Simulation summary

HSE06 run on MnFe₃Co (100) (Imm2), 3.6 Å film finished: theoretical band gap = 0.00 eV
HSE06 run on BaNiAuP (P4/nmm), (100) surface, 7.7 Å film finished: theoretical band gap = 0.00 eV
HSE06 run on TiPd, slab model of the (010) surface, about 11 Å thick (on the ordered crystal's own axes) finished: theoretical band gap = 0.00 eV
vdW-DF2 run on ScZr₂Zn₆ (101̄0) (P6/mmm), 12.8 Å film finished: theoretical band gap = 0.00 eV
HISS run on InAl₂P₂As (100) (I4̄m2), 4.0 Å film finished: theoretical band gap = 2.99 eV
PBEsol run on Co7Rh (Imm2) finished: theoretical band gap = 0.00 eV
r²SCAN run on L12-ordered CoPt₃ (111), 4.4 Å film finished: theoretical band gap = 0.00 eV
HSE06 run on Cd₂SnGeAs₄ (100) (I4̄), 15.1 Å film finished: theoretical band gap = 1.12 eV